Simulation summary

O6PbRu2Sr (I-42m, No. 121)
functional: GGA-PBEsol
density of states within about 0.4 eV of the Fermi level: 0.601 states/eV per atom
spin polarisation near the Fermi level: -19.13 %
largest spin moment on one atom: 0.785 μB

MoReS3Te (P3m1)
functional: r2SCAN+rVV10
density of states within about 0.4 eV of the Fermi level: 0.304 states/eV per atom

Ta2NbN3 (P-6), Zr substituting for Ta (3-fold site), 25% Zr
functional: WC
density of states within about 0.4 eV of the Fermi level: 0.138 states/eV per atom

theta-Al2Cu (I4/mcm), Pt substituting for Cu, 12.5% Pt
functional: r²SCAN
density of states within about 0.4 eV of the Fermi level: 0.337 states/eV per atom

AsInPd5 (P4/mmm, No. 123), Co(Pd) (12-fold site), on 1 of 20 sublattice sites
functional: GGA-PBEsol
density of states within about 0.4 eV of the Fermi level: 0.344 states/eV per atom
spin polarisation near the Fermi level: -34.15 %
net spin moment of the cell: 0.912 μB
largest spin moment on one atom: 1.238 μB

TiNb3Mo2C3 (P3m1), N substituting for C (next to 3 Mo and 3 Nb), 16.7% N
functional: PBE+D2
density of states within about 0.4 eV of the Fermi level: 0.549 states/eV per atom

Ag6InSn (Pmm2, No. 25), V(Sn)×, calculated in a cell of 32 atoms
functional: RPBE
density of states within about 0.4 eV of the Fermi level: 0.283 states/eV per atom

CGeSi2 (P3m1, No. 156), Si(Ge)× (site 2 of 2), calculated in a cell of 32 atoms
functional: GGA-PBE
density of states within about 0.4 eV of the Fermi level: 0.141 states/eV per atom

ordered Sn0.375Si0.125Ge0.5 (P3m1, No. 156), Mn(Si), on 1 of 4 sublattice sites
functional: GGA-PBE
density of states within about 0.4 eV of the Fermi level: 0.158 states/eV per atom
spin polarisation near the Fermi level: 23.57 %
net spin moment of the cell: 3.311 μB
largest spin moment on one atom: 3.338 μB

NbS4W (P-6m2, No. 187), Sb(Nb), on 1 of 4 sublattice sites
functional: PBE+D3(BJ)
density of states within about 0.4 eV of the Fermi level: 0.246 states/eV per atom

S3SeTaW (P3m1, No. 156), V(S)× (site 2 of 6), calculated in a cell of 36 atoms
functional: r2SCAN+D3(BJ)
density of states within about 0.4 eV of the Fermi level: 0.363 states/eV per atom

IrO4Ti (P-421m, No. 113)
functional: MS2
density of states within about 0.4 eV of the Fermi level: 0.345 states/eV per atom